r²SCAN gives BaPoO<sub>3</sub> (R-3) an enthalpy of formation of -1.93 eV/atom. r²SCAN predicts that Pd<sub>6</sub>YCa (P4/mmm) has an enthalpy of formation of -0.70 eV/atom. r2SCAN+rVV10 gives CuTe<sub>2</sub>Br (P2<sub>1</sub>/c) an enthalpy of formation of -0.24 eV/atom. r2SCAN+rVV10 gives AlRuSc<sub>2</sub> (Fm-3m) an enthalpy of formation of -0.55 eV/atom. r²SCAN predicts that NiTbC<sub>2</sub> (Amm2) has an enthalpy of formation of -0.45 eV/atom. r²SCAN gives Zn4B6O13 (I-43m) an enthalpy of formation of -2.31 eV/atom. r²SCAN gives Ni2FeSe4 (C2/m) an enthalpy of formation of -0.34 eV/atom. r²SCAN gives ScLaS<sub>3</sub> (Pnma) an enthalpy of formation of -2.39 eV/atom. r²SCAN predicts that Ca<sub>3</sub>PBrCl<sub>2</sub> (P4/mmm) has an enthalpy of formation of -2.22 eV/atom. r²SCAN gives Hf2SnC MAX phase (P63/mmc) an enthalpy of formation of -0.84 eV/atom. r²SCAN predicts that Ir<sub>2</sub>O<sub>3</sub> (R-3c) has an enthalpy of formation of -0.48 eV/atom. r²SCAN predicts that Al<sub>8</sub>Cu<sub>4</sub>Hf (I4/mmm) has an enthalpy of formation of -0.25 eV/atom.